DFT results

Ag₂CdGeSe₂Te₂ (Fmm2)
functional: MACE-MPA-0 (machine-learned potential)
remark: without LO-TO splitting
highest optical phonon frequency at Γ: 205 cm^-1

ZrNbCN (P4/mmm)
functional: PBEsol
E_f: -1.23 eV/atom

Sr2Li2CoO2S2 (I4/mmm)
functional: PBEsol
E_f: -1.77 eV/atom

MgSiO₃ (Ibam)
functional: PBEsol
direction-averaged hole mass mh (harmonic mean): 2.151 m₀
G_VRH: 32.37 GPa
E_VRH: 89.34 GPa
highest Gamma-point phonon wavenumber of the calculated cell: 1092 cm^-1
Poisson's ratio (Hill): 0.380
longitudinal sound speed in the polycrystalline material: 8.409 km s⁻¹
measured: MgSiO3 (bridgmanite, Pnma): longitudinal speed of sound 10.94 km/s; MgSiO3 (orthorhombic): Poisson's ratio 0.216 (single crystal, 298 K, Hill average from single-crystal elastic constants, Brillouin scattering); MgSiO3 (perovskite): shear modulus 177 GPa (single crystal, aggregate average, Brillouin spectroscopy); MgSiO3 (phase not stated): Young's modulus 90 GPa (ceramic)

Hf₃Ti₂In (Cmmm), under 3 GPa
functional: PBEsol
lowest optical phonon frequency at Γ (imaginary shown as negative): 101.2 cm^-1

HfAg5 (P4/mmm), +2% biaxial strain in the (001) plane
functional: HSE06
calculated energy gap: 0.00 eV

HgCd4SeTe4 (R3m), +1.5% biaxial strain in the (0001) plane
functional: PBEsol
remark: without LO-TO splitting
highest optical phonon frequency at Γ: 178 cm^-1

BaNi₂P₂ (I4/mmm), (001) biaxial strain, ε = +1.2%
functional: HSE12
remark: without LO-TO splitting
highest optical phonon frequency at Γ: 338 cm^-1

SrHfPd₂ (P4/mmm)
functional: MACE-MPA-0 (machine-learned potential)
G_VRH: 32.71 GPa
E_VRH: 84.26 GPa
elastic modulus C11: 119.9 GPa
elastic modulus C12: 52.19 GPa
elastic modulus C13: 33.31 GPa
elastic modulus C33: 119.7 GPa

BeZn₃S₄ (P-43m)
functional: DD-RSH-CAM
calculated energy gap: 4.68 eV

Ca3MnC4 (C2/m)
functional: HSEsol
average DOS within approximately ±0.2 eV of the Fermi level: 0.175 states/eV per atom
spin polarization near the Fermi level: -18.88 %
max. atomic spin moment ms: 3.133 μ_B

spinel Ge₃N₄, under 5 GPa
functional: LDA
calculated minimum direct band gap: 2.190 eV

BSb (P4₂/mnm)
functional: WC
calculated minimum direct band gap: 0.714 eV

Hf₃Ni (P4/mmm)
functional: rev-vdW-DF2
remark: without LO-TO splitting
highest optical phonon frequency at Γ: 155 cm^-1

Cr2Ni3Pt3 (Fmmm)
functional: PBEsol
average DOS within approximately ±0.4 eV of the Fermi level: 1.193 states/eV per atom
spin polarization near the Fermi level: 60.50 %
G_VRH: 120.5 GPa
E_VRH: 309.4 GPa
highest Gamma-point phonon wavenumber of the calculated cell: 273.5 cm^-1
max. atomic spin moment ms: 2.412 μ_B

GaBAsSb (Pmm2), under 1.5 GPa
functional: PET-MAD-S 1.6 (machine-learned potential)
average volume per atom: 20.0 Å^3/atom

AuAlS2 (C2/c), -0.75% biaxial strain in the (001) plane
functional: PBEsol
remark: doubtful
static εr: 12.7

Si₂Te₃ (P-31m)
functional: BEEF-vdW
E_f: 0.05 eV/atom
measured: Si2Te3 (P-31c): formation enthalpy -18.3 kcal/mol (mass spectrometry of vapour)

Ti₂WAl₃ (R-3m)
functional: PBEsol
bulk modulus: 145 GPa

LiYPtPb (F-43m)
functional: PET-OMat-S+D3(BJ) (machine-learned potential)
longitudinal sound speed in the polycrystalline material: 3.790 km s⁻¹
isotropic aggregate VS: 2.102 km s⁻¹
ΘD (elastic): 260.8 K

Pb3ZnSTe3 (R3m)
functional: PET-OMAD-S (machine-learned potential)
average volume per atom: 28.5 Å^3/atom

MgCu₂HfTe₄ (I-42m)
functional: PBEsol
remark: doubtful
static εr: 12.4

Ni₂InSn (P4/mmm)
functional: PET-OMat-S (machine-learned potential)
ΘD (elastic): 218.7 K

PtAu₅ (Cmmm), under biaxial strain of -3.6% in the (100) plane, other dimensions fixed
functional: HSE06
remark: without LO-TO splitting
highest optical phonon frequency at Γ: 187 cm^-1

TaRu₂Si (P4/mmm), with the lattice vectors of WRu₂Si
functional: PBEsol
average DOS within approximately ±0.2 eV of the Fermi level: 0.715 states/eV per atom
average Fermi velocity: 4.925 10⁵ m/s
isotropically averaged Drude plasma energy: 6.632 eV
intraband plasma frequency ωp (E ∥ ab): 7.437 eV
Drude plasma energy ħω_p along the c axis: 4.619 eV
direction-averaged resistivity scaling figure of merit (ρ0λ): 6.933 10⁻¹⁶ Ω m²

W₂Mo₂S₇Se (P3m1)
functional: rVV10
remark: without LO-TO splitting
highest optical phonon frequency at Γ: 442 cm^-1

CuGa₃As₂Te₂ (P-4m2), (110) biaxial strain, ε = +0.5%
functional: PBEsol
remark: without LO-TO splitting
highest optical phonon frequency at Γ: 252 cm^-1

KTlH₂Br₄ (I422), with the lattice vectors of KTlH₂Cl₄
functional: HSE06
calculated minimum direct band gap: 4.352 eV

K4SnPbSe2Te2 (Pm)
functional: mBEEF
E_f: -0.95 eV/atom

Y₂PdZnO₆ (R-3)
functional: r²SCAN
direction-averaged hole mass mh (harmonic mean): 1.732 m₀
G_VRH: 44.39 GPa
E_VRH: 118.9 GPa
elastic modulus C11: 260.4 GPa
elastic modulus C12: 159.5 GPa

ZrFeRhGa (F-43m)
functional: BLYP
average DOS within approximately ±0.2 eV of the Fermi level: 0.200 states/eV per atom
average Fermi velocity: 2.608 10⁵ m/s
G_VRH: 67.75 GPa
E_VRH: 177.7 GPa
elastic modulus C11: 248.8 GPa
elastic modulus C12: 111.5 GPa

Mo₂Ru₃Ag₂Rh (Amm2), with the lattice vectors of Mo₂Ru₃Ir₂Rh
functional: HSE06
calculated energy gap: 0.00 eV